PSeCl in P21/m by LDA → electron effective mass m* 0.41 m₀
Na2CaGe in Fm-3m by HSEsol (remark: doubtful) → electron effective mass m* 0.03 m₀
CuBS2 in P21, +1.5% uniaxial strain along [001], other dimensions held by mBJ (remark: doubtful) → electron effective mass m* 1.74 m₀
Li3NbS3Se in R3m by mTASK → electron effective mass m* 2.24 m₀
MgSc2HfO6 in P-6m2 by PBEsol → electron effective mass m* 0.66 m₀
SrAg2GeS3Se in P21 by PBEsol (remark: doubtful: the gap is so narrow that the bands may be inverted) → electron effective mass m* 0.24 m₀
CaC2 in I4/mmm, +3% biaxial strain in the (001) plane by AM05 → electron effective mass m* 0.46 m₀
Al5P2AsSb2 in Imm2 by PBEsol → electron effective mass m* 0.21 m₀
BaAl2TiO6 (barium aluminum titanium oxide) in R32 by PBEsol → electron effective mass m* 1.05 m₀
KCN5O2 in Cc, (001) plane strained biaxially by -1.5%, remaining dimensions unchanged by HSE06 (remark: doubtful) → electron effective mass m* 5.64 m₀
RaSnCl6 (radium tin chloride) in R-3 by PBEsol → electron effective mass m* 0.61 m₀
Ba5Sb2OSe in P4/mmm by MS-B86bl → electron effective mass m* 0.26 m₀
ZnGa3AsTe4 in P1 by AK13 → electron effective mass m* 0.22 m₀
Li2NbVTe4 (lithium niobium vanadium telluride) in P-6m2 by HSE06 → electron effective mass m* 0.58 m₀
Cs3NbSe2Te2 in Fmm2 by HISS → electron effective mass m* 0.94 m₀
CaTiN2 (calcium titanium nitride) in I-42d by MS1 (remark: doubtful) → electron effective mass m* 1.51 m₀
LaBiCu2O4 (lanthanum bismuth copper oxide) in P-3m1, lattice parameters set to LaYCu2O4 values by r2SCAN → electron effective mass m* 0.80 m₀
CsGaCdCl6 in P312 by PBEsol → electron effective mass m* 0.68 m₀
YGaI2Cl2 in P-1, biaxial ε∥ = +1%, (001) plane by HSE06 (remark: doubtful) → electron effective mass m* 1.28 m₀
Sc2H2ClBr3 in P3m1 by rev-vdW-DF2 → electron effective mass m* 1.75 m₀
Cu2NbVO6 in R3, -4.5% uniaxial strain along [0001], other dimensions held by WC (remark: doubtful) → electron effective mass m* 1.91 m₀
wurtzite AlAs by PBEsol → electron effective mass m* 0.29 m₀; vs measured: AlAs (zincblende, F-43m): electron mass 0.35 m_e (300 K)
SrPb5Te6 (strontium lead telluride) in C2/m, biaxial ε∥ = +3%, (001) plane by r2SCAN → electron effective mass m* 0.21 m₀
K2NaLaF6 (potassium sodium lanthanum fluoride) in I4/m, biaxial ε∥ = +0.75%, (001) plane by PBEsol → electron effective mass m* 0.57 m₀
ordered Mg0.6Hg0.4Se0.2Te0.8 in R3m by PBEsol → electron effective mass m* 0.05 m₀
ordered YIn0.5Ga0.5CO in P3m1 by WC → electron effective mass m* 0.65 m₀
monoclinic ferrocene (C10H10Fe) by mBEEF → electron effective mass m* 3.34 m₀
KTaO3 (potassium tantalum oxide) in Pm-3m, biaxial ε∥ = +2%, (110) plane by WC → electron effective mass m* 0.41 m₀; vs measured: unstrained KTaO3 (perovskite, Pm-3m): electron mass 0.69 m_e
Sr2MgS3 (strontium magnesium sulfide) in P-3m1 by TASK → electron effective mass m* 0.44 m₀
ordered GeS0.5Se0.5 in Pmn21, (010) plane strained biaxially by +1.6%, remaining dimensions unchanged by r²SCAN+rVV10 → electron effective mass m* 0.31 m₀
NiPtF6 (nickel platinum fluoride) in R-3 by r2SCAN (remark: doubtful) → electron effective mass m* 3.11 m₀
chalcopyrite CuAlSe2, biaxial ε∥ = -1.5%, (100) plane by PBEsol → electron effective mass m* 0.11 m₀